We ran r2SCAN+rVV10 on non-polar orthorhombic (Pbcn) HfO2 with Al on 6.25% of the cation sites, Sc on 6.25% of the cation sites and compensating vacancies on 3.12% of the O sites (stress-free, one quasi-random Hf28Al2Sc2O62 cell) and found that its effective CN of O is 2.9 and its d_mean(O), bond length is 2.060 Å. When Al₀.₆₇Sc₀.₃₃N:Be,O (rock salt, Be cation fraction 4.17%, O anion fraction 4.17%) (fully relaxed, single Al₃₀Sc₁₆Be₂N₄₆O₂ SQS) is calculated with r2SCAN+rVV10, the effective CN of O is 4.4, the d_mean(O), bond length is 2.065 Å, the effective CN of N is 5.6 and the d_mean(N), bond length is 2.075 Å. When La-doped, O-deficient tetragonal Hf₀.₅Zr₀.₅O₂ (P42/nmc) with La on 12.5% of cation sites and compensating vacancies on 3.12% of O sites (epitaxially strained to the (111) plane of the polar phase at 0% biaxial strain, in its own lowest-energy orientation, single Hf₁₄Zr₁₄La₄O₆₂ SQS) is calculated with r2SCAN+rVV10 (remark: the tetragonal cell is distorted, and is tetragonal only on average), the effective CN of O is 3.3 and the d_mean(O), bond length is 2.163 Å. We ran r2SCAN+rVV10 on polar orthorhombic HfO₂ (space group Pca2_1) with 6.25% of the cations replaced by La and 6.25% by Ta ((001) film, in-plane biaxial strain -2%, a single quasi-random Hf₂₈La₂Ta₂O₆₄ configuration) and found that its effective CN of O is 3.3 and its d_mean(O), bond length is 2.115 Å. When polar orthorhombic HfO₂ (space group Pca2_1) with 3.12% of the cations replaced by Ba and 6.25% by Nb (fully relaxed, single Hf₂₉Nb₂BaO₆₄ SQS) is calculated with r2SCAN+rVV10, the effective CN of O is 3.3 and the d_mean(O), bond length is 2.125 Å. We ran r2SCAN+rVV10 on polar o-Hf₀.₅Zr₀.₅O₂ with 6.25% of the cations replaced by Mg and 3.12% of the O sites left vacant as compensation ((001) film, in-plane biaxial strain 0%, a single quasi-random Hf₁₅Zr₁₅Mg₂O₆₂ configuration) and found that its effective CN of O is 3.4 and its d_mean(O), bond length is 2.129 Å. When zinc blende ZnO with Na on 16.7% of the cation sites and Al on 16.7% of the cation sites (stress-free, one quasi-random Zn32Na8Al8O48 cell) is calculated with r2SCAN+rVV10, the effective CN of O is 3.4 and the d_mean(O), bond length is 1.921 Å. We ran r2SCAN+rVV10 on Hf₀.₅Zr₀.₅O₂ with the monoclinic P21/c structure, Cr acceptors on 6.25% of the cation sublattice, O-site vacancies (1.56%) providing charge compensation (fully relaxed, single Hf₁₅Zr₁₅Cr₂O₆₃ SQS) and found that its effective CN of O is 3.4 and its d_mean(O), bond length is 2.122 Å. When polar o-Hf₀.₅Zr₀.₅O₂ with 6.25% of the cations replaced by Gd and 1.56% of the O sites left vacant as compensation ((001) film, in-plane biaxial strain 0%, a single quasi-random Hf₁₅Zr₁₅Gd₂O₆₃ configuration) is calculated with r2SCAN+rVV10, the effective CN of O is 3.4 and the d_mean(O), bond length is 2.141 Å. We ran r2SCAN+rVV10 on non-polar orthorhombic (Pbcn) HfO2 with Y on 3.12% of the cation sites and Nb on 3.12% of the cation sites (stress-free, one quasi-random Hf30YNbO64 cell) and found that its effective CN of O is 2.9 and its d_mean(O), bond length is 2.079 Å. When polar o-Hf₀.₅Zr₀.₅O₂ with 3.12% of the cations replaced by Ca and 1.56% of the O sites left vacant as compensation ((001) film, in-plane biaxial strain +2%, a single quasi-random Zr₁₆Hf₁₅CaO₆₃ configuration) is calculated with r2SCAN+rVV10, the effective CN of O is 3.3 and the d_mean(O), bond length is 2.149 Å. When the P21/c monoclinic phase of HfO₂ with Al dopants on 6.25% of cation sites and Ta co-dopants on 6.25% (epitaxially strained to the (001) plane of the polar phase at -2% biaxial strain, in its own lowest-energy orientation, single Hf₂₈Al₂Ta₂O₆₄ SQS) is calculated with r2SCAN+rVV10, the effective CN of O is 3.3 and the d_mean(O), bond length is 2.089 Å.